Simulation summary

Task: estimate the r²SCAN+D3(BJ) result for triclinic HgAg₂Cl₃I [P1, #1] (remark: doubtful: it includes the strain energy of another functional's geometry).
Answer: E_f -0.63 eV per atom

Q: What does SCAN+rVV10 give for Rb2GeAs2 [Ibam] (remark: doubtful)?
A: The electron effective mass m* is 0.18 m_0.

Task: estimate the optB88-vdW result for tetragonal Sr₄SbPBr₂ [I4̄m2, #119].
Answer: harmonic mean of the directional hole effective masses 0.546 m_0, modulus of rigidity (Hill average) 19.73 GPa, Hill Young's modulus E_H 48.76 GPa, highest Γ-point phonon frequency of the simulation cell 255.1 cm⁻¹, mixing energy relative to Sr₂SbBr and Sr₂PBr in the I41/amd structure 14.06 meV per atom and Voigt-Reuss-Hill Poisson ratio ν_VRH 0.235

Task: estimate the r²SCAN result for Cu2HgBrCl2I [P1] (+0.8% biaxial strain in the (001) plane).
Answer: min. optical phonon freq. at Γ (imag. as negative) 27.41 cm⁻¹

Task: estimate the GGA-PBEsol result for tetragonal MgRb₂Cl₄ [I4/mmm, #139].
Answer: cell volume per atom 28.3 Å3/atom

Task: estimate the SevenNet-0 (machine-learned potential) result for tetragonal NiCu₂W [I4/mmm, #139] (remark: without LO-TO splitting).
Answer: ω_max(Γ) 220 cm⁻¹

Q: What does r²SCAN give for AgZn2AlS3O [Cm]?
A: The highest Γ-point phonon frequency of the simulation cell is 688.7 cm⁻¹ and the mixing energy relative to AgZn₂AlS₄ and AgZn₂AlO₄ in the I4̄2m structure is 39.72 meV per atom.

Q: What does r²SCAN give for triclinic AlInCuLiTeS₃ [P1, #1]?
A: The E_f is -0.92 eV per atom.

Q: What does HISS give for LaGaSiN [P4/nmm]?
A: The computed VBM–CBM gap is 0.00 eV.

Q: What does r²SCAN give for trigonal Pb₆S₃Se₂Te [P3m1, #156]?
A: The cell volume per atom is 35.6 Å3/atom.

Q: What does r²SCAN give for monoclinic Al₂In₄NSb₅ [Pm, #6]?
A: The min. optical phonon freq. at Γ (imag. as negative) is 32.44 cm⁻¹.

Task: estimate the GGA-PBEsol result for orthorhombic GaZnHfMg [Pmmm, #47].
Answer: N(E) within ~0.2 eV of E_F 0.336 states/eV per atom, avg. Fermi velocity v_F 6.281 10⁵ m/s, modulus of rigidity (Hill average) 61.23 GPa, Hill Young's modulus E_H 151.4 GPa, Voigt-Reuss-Hill Poisson ratio ν_VRH 0.236 and longitudinal acoustic velocity (polycrystalline average) 4.642 km s⁻¹

Q: What does r²SCAN give for orthorhombic NbSb₂ [Immm, #71]?
A: The N(E) within ~0.2 eV of E_F is 0.880 states/eV per atom.

Task: estimate the r²SCAN result for tetragonal Bi₂MgSrNa₂ [P4̄m2, #115].
Answer: electron effective mass m* 0.08 m_0

Task: estimate the evGW0@r²SCAN result for KCaI2Br [P1] (+3% biaxial strain in the (001) plane).
Answer: computed VBM–CBM gap 6.42 eV

Task: estimate the rev-vdW-DF2 result for tetragonal GaNbY [P4/nmm, #129].
Answer: cell volume per atom 21.5 Å3/atom

Q: What does BEEF-vdW give for SrCa3Pt [Pm-3m]?
A: The N(E) within ~0.2 eV of E_F is 0.674 states/eV per atom, the modulus of rigidity (Hill average) is 15.26 GPa, the Hill Young's modulus E_H is 38.22 GPa, the elastic constant C11 is 52.48 GPa, the elastic constant C12 is 12.41 GPa and the elastic constant C44 is 12.70 GPa.

Task: estimate the GGA-PBEsol result for hexagonal ZnNaP [P6₃/mmc, #194].
Answer: transverse sound velocity v_t of the polycrystalline aggregate 3.004 km s⁻¹ and θ_D from elastic constants 366.6 K

Q: What does GGA-PBEsol give for tetragonal AuMoZr₂ [P4/mmm, #123] (+2.25% shear strain between [100] and [001]) (remark: doubtful: differences from other cells or methods may come from unequal k-meshes, smearings or other settings)?
A: The min. optical phonon freq. at Γ (imag. as negative) is 106.8 cm⁻¹.

Q: What does r²SCAN give for orthorhombic SnMn₂S₄ [Cmmm, #65] (+0.75% shear strain between [010] and [100])?
A: The largest on-site spin moment is 4.428 Bohr magnetons, the strain energy is 0.138 meV per atom and the shear component of the stress tensor is 0.293 GPa.

Task: estimate the HSE06+D3(BJ) result for orthorhombic TeSe₃O₈ [Ama2, #40].
Answer: computed minimum direct band gap 4.900 eV

Q: What does HSE give for AlSb [F-43m]?
A: The computed VBM–CBM gap is 1.79 eV.
When it is measured, the band gap is 1.62 eV (cubic, 298 K).

Q: What does MGGAC give for monoclinic Ge₅SSe₂Te₂ [Cm, #8]?
A: The harmonic mean of the directional hole effective masses is 0.476 m_0.

Q: What does GGA-PBEsol give for tetragonal Zn₂ZrAg [P4/mmm, #123]?
A: The direction-averaged ρλ is 9.376 10⁻¹⁶ Ω m², the (ρλ)_ab is 8.725 10⁻¹⁶ Ω m², the c-axis resistivity scaling figure of merit (ρ_0λ) is 11.02 10⁻¹⁶ Ω m² and the Voigt-Reuss-Hill Poisson ratio ν_VRH is 0.353.